Computed values

* SnCdPAs in I2₁2₁2₁, orthorhombic: r²SCAN a-axis lattice constant 6.000 angstrom, b-axis length 6.062 angstrom, length of lattice vector c 11.83 angstrom, ρ_calc 5.204 g/cm^3, average nearest-neighbour interatomic distance 2.568 angstrom, average bond length from Sn to its 4 closest atoms 2.575 angstrom
* Ta₅W intermetallic in Cmmm, orthorhombic: r²SCAN a-axis lattice constant 4.633 angstrom, b-axis length 13.99 angstrom, length of lattice vector c 3.265 angstrom, ρ_calc 17.08 g/cm^3, average nearest-neighbour interatomic distance 2.811 angstrom, closest atom–atom distance 2.786 angstrom
* Sc₅NCl₈ in C2/m, monoclinic: r²SCAN a-axis lattice constant 17.92 angstrom, b-axis length 3.495 angstrom, length of lattice vector c 12.04 angstrom
* Ge₂N₂O in Cm, monoclinic, Ta_Ge center, 1 out of 12: r²SCAN a-axis lattice constant 5.814 angstrom, b-axis length 9.473 angstrom, length of lattice vector c 5.158 angstrom, average nearest-neighbor distance at the 4-coordinate dopant site 1.957 angstrom, relative variation of the volume per atom 2.894 %
* CaMnFeSi2 in I-4m2, Cr substituting for Fe, 1 in 5: r²SCAN a-axis lattice constant 3.906 angstrom, length of lattice vector c 10.55 angstrom, average nearest-neighbor distance at the 4-coordinate dopant site 2.411 angstrom, relative variation of the volume per atom 1.821 %
* ordered W₀.₅Mo₀.₅STe in P2₁/m, monoclinic, Sb_Mo center, 1 out of 4: r2SCAN+D3(BJ) a-axis lattice constant 5.997 angstrom, b-axis length 3.335 angstrom, length of lattice vector c 14.38 angstrom, average nearest-neighbor distance at the 3-coordinate dopant site 2.634 angstrom, relative variation of the volume per atom 2.166 %
* ordered Cd₀.₅Zn₀.₅S₀.₇₅Se₀.₂₅ in Amm2, orthorhombic, P_S center (site 2 of 2), 1 out of 12: r²SCAN a-axis lattice constant 3.983 angstrom, b-axis length 7.956 angstrom, length of lattice vector c 11.67 angstrom, average nearest-neighbor distance at the 4-coordinate dopant site 2.418 angstrom, relative variation of the volume per atom 0.011 %
* Nb8Fe2PdSb4 in C2, Hf substituting for Nb, 1 in 16: r²SCAN a-axis lattice constant 11.65 angstrom, b-axis length 10.55 angstrom, length of lattice vector c 4.942 angstrom, average nearest-neighbor distance at the 2-coordinate dopant site 2.651 angstrom, relative variation of the volume per atom 0.702 %